Computed values

Compound  Symmetry  System  Functional  Remark  Result
(111) face of bare gold  -  ordered monolayer of the thiol C11H24S (R-SH → RS* + ½ H2, R = undecyl), molecular coverage 5.49 nm⁻², 2 per periodic cell  optB88-vdW on rev-vdW-DF2 geometries  not checked against measurements; noisy by about 0.05 eV; without the herringbone reconstruction  φ (uncoated substrate) 5.49 eV
amorphous mixed oxide of indium, gallium and zinc in the atomic proportions 1:1:4  -  O atom (bonded to 1 Ga and 3 Zn; 3.87 Å from the defect) at an O vacancy holding two H (charge +2; as one H on metal and a hydroxyl; the missing O was bonded to 2 Ga and 1 Zn; nearest metals Ga at 1.8 Å, Zn at 1.9 Å, Ga at 2.0 Å, Ga at 3.2 Å and Ga at 3.4 Å)  DFT (r2SCAN)  not checked against measurements; a learned potential made the glass; without the cell's charged background, about 0.2 eV higher per unit of positive charge; with the core hole its sign may differ  ΔE_B(O 1s, initial state) with respect to the pristine-film O average 0.73 eV; initial-state chemical shift of the O 1s XPS binding energy from the same atom's defect-free value 0.01 eV
Sc-substituted wurtzite GaN (25% cation-site substitution)  -  (0001) film, 0% biaxial strain, one Ga36Sc12N48 SQS  r2SCAN+rVV10  -  average Bader charge of Ga 1.65 e; average Bader charge of Sc 1.90 e; average Bader charge of N -1.71 e
bare Mo(110) surface relative to amorphous SiO2 with 4.1 OH nm⁻²  -  initial uptake of Mo(CO)6 after the inhibitor 2,2,6,6-tetramethyl-3,5-heptanedione (enol) (100 Pa; a layer with a one-molecule gap in each cell wherever it stays), precursor supplied at 10 Pa  transition-state theory on rev-vdW-DF2//r2SCAN+rVV10 (no better than guessing on published processes)  this method missed its lab check on sticking probabilities; first steps on ideal surfaces, not a film's selectivity; one patch of a glass that a learned potential made; the slab has a lower form; this approach missed its lab check on selectivity; uptake on Mo(110) may be too high; uptake on SiO2 is rough  log10[uptake rate on Mo(110) / uptake rate on SiO2] at 150 °C 11.6; log10[uptake rate on Mo(110) / uptake rate on SiO2] at 250 °C 10.3; log10[uptake rate on Mo(110) / uptake rate on SiO2] at 350 °C 9.3
vacant O site near the junction of Al2O3 with the (001) surface of Si  -  6.7 Å into the amorphous Al2O3 from interface 1, the upper (001) face of Si against Al2O3, at a site bonded to 3 Al, Fermi level at the VBM of Si, against O2 molecules  DFT (r2SCAN)  one site in one model; includes a wider rearrangement of the stack; not converged with the cell's size; not checked against measurements  E_form(q = +1) 5.55 eV
Yb-substituted wurtzite GaN (33.3% cation-site substitution)  -  zero stress, one Ga32Yb16N48 special quasirandom structure (SQS), single-domain  DFT-PBEsol  not checked against measurements  elastic stiffness constant C11 242 GPa; elastic stiffness constant C12 128 GPa; elastic stiffness constant C13 116 GPa; elastic stiffness constant C33 208 GPa; elastic stiffness constant C44 65 GPa
Si(100)-(2×1) with one Cl on each dimer atom and adsorbed CF2  -  coverage 0.85 per nm², reacted: its C on 2 Si, inserted into a surface bond, and in the surface 1 Si-Si bond opened  ωB97M-V//r2SCAN+rVV10  not checked against measurements; other products may be lower  reactive adsorption energy from the gas (negative if exothermic) -2.16 eV
amorphous mixed oxide of indium, gallium and zinc in the atomic proportions 4:1:1  -  In atom (neighbours O at 2.08, 2.12, 2.22, 2.27 and 2.32 Å; nearest metal In at 2.83 Å; 1.8 Å from the defect) with the most spin in its sphere at an O vacancy (charge +1; the missing O was bonded to 3 In; nearest metals In at 1.8 Å, In at 2.3 Å, In at 2.7 Å, In at 3.8 Å and In at 3.9 Å)  DFT (r2SCAN)  a learned potential made the glass; it may ionize in a larger cell; this form is never the stable one in HSE06  atomic s spin population ρ_s in the PAW sphere 0.052 electrons; p-projected spin density integrated over the atomic PAW sphere 0.037 electrons; atomic d spin population ρ_d within the PAW radius 0.006 electrons
CrCp2 adsorbed on hydroxylated α-Al2O3(0001), with 15.3 bridging OH per nm²  -  molecular adsorbate, areal density 0.73 nm⁻²  ωB97M-V//r2SCAN+rVV10  not checked against measurements  ΔE_ads (negative means binding) -0.85 eV
tetragonal Ni8Bi8SI  P4  r2SCAN-optimized geometry  HSE06 + Boltzmann transport with a constant relaxation time  the same calculation in r2SCAN missed its lab check on Hall coefficients for a constant mean free path; a component's sign depends on the scattering that is assumed; so anisotropic that a polycrystal's value can lie far from the mean  ordinary Hall effect (OHE) coefficient in a weak a-axis magnetic field at 295 K (negative for electrons) -1.47 ×10⁻¹⁰ m³/C; normal Hall coefficient at 295 K in a weak magnetic field parallel to c (negative for n-type conduction) -21.3 ×10⁻¹⁰ m³/C; directional mean of the ordinary Hall coefficient for ω_cτ ≪ 1 at 295 K (R_H < 0 for electrons) -8.08 ×10⁻¹⁰ m³/C
gaseous As(CF3)3  -  name: tris(trifluoromethyl)arsine  ωB97M-V//ωB97X-D3(BJ)  -  VIE 11.30 eV; AIE 10.48 eV
amorphous In-Ga oxide (In:Ga = 1:1)  -  O atom (bonded to 1 In and 2 Ga at 1.91 to 2.16 Å), defect-free, quenched sample 3  HSE06 on r2SCAN geometries  such values missed their lab check; a learned potential made the glass  oxygen-17 quadrupolar coupling C_Q 3.65 MHz
dehydrated amorphous SiO2 with strained, exposed Si sites and 1.4 free OH/nm²  -  O atom (bonded to C and Si, and to Si of the surface; O-C 1.44 Å, O-Si 1.92 Å, O-surface Si 1.75 Å) of intact adsorbed Si(nPr)(OMe)3, surface coverage 0.69 nm⁻²  PBEsol ΔSCF on r2SCAN+rVV10 geometries  not checked against measurements; one small patch, and a learned potential made the glass; the surface is metastable, as it has a lower form  core-level O 1s binding-energy shift (relative to O bonded to C and Si in gaseous Si(nPr)(OMe)3) 1.54 eV
OH⁻ attack on a GeH2(OH)-SiH3 cluster representing SiGe with Ge–Si bond rupture in aqueous medium  -  explicit solvation by 3 further H2O, 1 mol dm⁻³ etchant, by an associative mechanism  DLPNO-CCSD(T)/CBS//B3LYP-D4 plus ωB97M-V/SMD solvation  this method missed its lab check; the change with temperature is unreliable; ωB97M-V's barriers for Ge and SiGe are far above those from measured etch rates  base-10 logarithm of the per-bond Eyring rate in s⁻¹ at 80 °C and an etchant concentration of 1 mol L⁻¹ -2.7
(0001) face of bare ruthenium  -  ordered monolayer of the carboxylic acid C13H10O2 (R-COOH → RCOO* + ½ H2, R = biphenyl-4-yl), molecular coverage 4.54 nm⁻², 2 per periodic cell  rev-vdW-DF2  not checked against measurements  reaction energy per molecule relative to the uncoated surface and gas-phase molecules (negative = favorable) -2.00 eV; areal reaction energy ΔE/A (uncoated surface and gas as reference, ΔE < 0 favorable) -9.1 eV/nm²; φ (uncoated substrate) 5.38 eV
a-HfO2/a-Al2O3 stack  -  O atom (bonded to 3 Hf at 2.03 to 2.12 Å; 2.8 Å from the defect's centre; 5.8 Å into the amorphous HfO2 from the interface) at interstitial H (charge -1; 4.2 Å into the amorphous HfO2 from the interface) in a stack  r2SCAN ΔSCF on HSE06 geometries  atoms' shifts narrowly missed their lab check; one small model of the interface; includes a wider rearrangement of the stack  O 1s core-level shift relative to the same atom in the defect-free structure -0.12 eV
SiI4 on the bare molybdenum (110) surface  -  coverage 0.89 per nm², reacted: split into Si (on Mo) and 4 × I (on Mo), 4 I-Si bonds opened  vdW-DF2  the same calculation in r2SCAN+rVV10 missed its lab check  reactive adsorption energy from the gas (negative if exothermic) -6.82 eV
reaction Ti(N(CH3)2)3(NH2)(Cp)* + H* → Ti(N(CH3)2)2(NH2)(Cp)* + HN(CH3)2* on N/Ti-terminated TiN(100)  -  -  rev-vdW-DF2  this method missed its lab check; the saddle is only one stage's, and another may be higher; DFT didn't follow the whole path  activation energy relative to the separately adsorbed reactants 0.85 eV
polar orthorhombic (Pca21) Hf0.5Zr0.5O2 with La on 3.12% of the cation sites, Y on 3.12% of the cation sites and compensating vacancies on 1.56% of the O sites  -  stress-free, one quasi-random Hf15Zr15LaYO63 cell, uniform polarization reversal with the polar and spacer layers swapping roles  HSE06 on r2SCAN+rVV10 geometries  not checked against measurements; the band's highest image may be no saddle; may be too low, as this method's own top may lie elsewhere; another path to the same state is lower  ferroelectric switching energy barrier 41.5 meV per formula unit
sinoite (Si2N2O)  -  point defect P(Si), charge -2, spin 1/2, about C1 symmetry, nucleus: Si with 1 O at 1.63 Å and 3 N at 1.72 to 1.76 Å, 3.13 Å from the atom with the most spin  r2SCAN on HSE06 geometries  this charge is never the stable one; the isotropic part lacks core polarization  ²⁹Si Fermi contact term -12.2 MHz; anisotropic part b of the silicon-29 hyperfine interaction (where A∥ = a + 2b) -1.48 MHz
hexagonal GaN  -  point defect As(Ga), total magnetization (μB): 0 for q = +2, 1 for q = +1  DFT (r2SCAN)  one charge is never the lowest (negative U); from an extrapolated curve; such barriers missed their lab check, and real ones can be far lower  E_b,n (classical, CC diagram, q = +2 before capture) 0.20 eV; Marcus barrier for electron capture in charge state +2 0.22 eV; ΔE_b for h⁺ capture (Marcus), initial charge state +1 0.34 eV
monocation [Ag(NH2OH)(H2O)3]⁺ in water solution  -  roughly seesaw, singlet, ligand bound by 1 amine N, protonated at O on N; ligand, in any protonation state: hydroxylamine  B3LYP-D4/C-PCM with no outer waters  -  max. harmonic vib. freq. 3845 cm⁻¹
cubic Y2O3  Ia-3  point defect Mo(i)  DFT (r2SCAN)  -  nearest-neighbour distance d_NN of Mo (neighbour: O), charge 0 2.30 angstrom
amorphous In-Ga-Zn oxide (In:Ga:Zn = 3:2:1)  -  O atom (of those within 4 Å) whose 1s level changes most at interstitial H (charge -1)  LAK ΔSCF on r2SCAN geometries  not checked against measurements; a learned potential made the glass; some sites aren't minima in HSE06; some sites include a lasting rearrangement of the glass; most sites probably have a lower form  1σ scatter in ΔE_B(O 1s) over 7 sites 0.51 eV
InGaZnO4 with an amorphous structure  -  Ga atom (bonded to 5 O at 1.86 to 2.17 Å), defect-free quenched configuration #8  DFT (r2SCAN)  such values missed their lab check; a learned potential made the glass  ⁷¹Ga NMR quadrupolar coupling parameter C_Q -21.9 MHz; asymmetry η_Q of the quadrupole coupling tensor 0.30
Cl⁻ + SnH2Cl⁺ ion-pair channel of gas-phase SnH2Cl2 under electron impact  -  -  B2GP-PLYP-D3(BJ)//ωB97X-D3(BJ)  not checked against measurements  thermodynamic energy threshold E_thr at 0 K 8.16 eV
hydroxyl-covered monoclinic HfO2(001) with a bridging OH density of 7.6 × 10¹⁴ cm⁻²  -  surface Hf atom (bonded to 6 O, and to N of the adsorbate; 0.9 Å below the adsorbate-free surface's top heavy atom) beside the adsorbed product of the step O-H* + Hf(NMe2)4 → O-Hf(NMe2)3* + HNMe2, surface coverage 0.95 nm⁻²  r2SCAN+rVV10  the product may have lower forms  minimum Hf–O bond length 2.01 angstrom; longest Hf–O bond length 2.44 angstrom; Hf(surface)-N(adsorbate) bond distance 2.44 angstrom
charge-compensated Al/Sc co-doped polar orthorhombic ZrO2 (Pca2_1) with Al on 3.12% and Sc on 3.12% of cation sites and vacancies on 1.56% of O sites  -  0 GPa, Zr30AlScO63 quasirandom supercell, single configuration, single domain, 1-axis on the long axis, 3-axis on the polarization vector as defined from cubic fluorite  DFT (r2SCAN)  not checked against measurements  elastic stiffness constant C11 319 GPa; elastic stiffness constant C22 375 GPa; elastic stiffness constant C33 380 GPa; elastic stiffness constant C23 125 GPa; elastic stiffness constant C13 95 GPa; elastic stiffness constant C12 124 GPa
reaction AlH(CH3)2* → Al(CH3)2* + H* on Al-terminated θ-CuAl2(001) precovered with 15.7 Al per nm²  -  A = 1.46 nm²  rev-vdW-DF2  the surface itself rearranges  Al-H bond length in the transition state (breaking bond) 2.86 angstrom; abs(ν_imag) at the TS, rigid slab 68 cm⁻¹; Bader charge on the adsorbate in the transition state (net) -0.43 e; zero-point energy correction to the forward activation energy -0.05 eV
B19 WIr  -  -  r2SCAN + SOC  not checked against measurements  squared Drude plasma frequency (ħω_p)² along a 33.4 eV²; squared Drude plasma frequency (ħω_p)² along b 42.0 eV²; ħ²ω_p² (Drude, E ∥ c) 32.8 eV²
AlN(0001), with three F for every four top Al atoms  -  surface Al atom (bonded to 3 N and F; 1.9 Å below the adsorbate-free surface's top heavy atom; one of 2 alike) beside reacted SiCl4 (split into Cl3Si (on F) and Cl (on Al)), coverage 1.00 per nm²  r2SCAN ΔSCF on r2SCAN+rVV10 geometries  its lab check passed, but had no case like this; the slab has an unscreened polarization field; other products may be lower  core-hole screening contribution to the Al 2p3/2 BE shift relative to the substrate signal 0.23 eV
gas-phase ion-pair formation e⁻ + Fe(acac)2 → Fe(acac)⁺ + acac⁻ + e⁻  -  acac: acetylacetonato  ωB97M-V//ωB97X-D3(BJ)  not checked against measurements  thermodynamic energy threshold E_thr at 0 K 8.27 eV